First-principles data

Task: estimate the DD-PBE0 on HSE06 geometries result for Al on La's site next to N on O's site in hexagonal La2O3 in P-3m1 (charge +2, spin 1/2, on the O site with 4 La at a mean 2.39 Å, about C1 symmetry, nucleus: La with 6 O at 2.31 to 2.70 Å and 1 N at 2.65 Å, 2.65 Å from the atom with the most spin) (remark: the isotropic part lacks core polarization).
Answer: isotropic ¹³⁹La hyperfine coupling a -5.77 MHz and axial ¹³⁹La hyperfine coupling b (A∥ = a + 2b) 3.63 MHz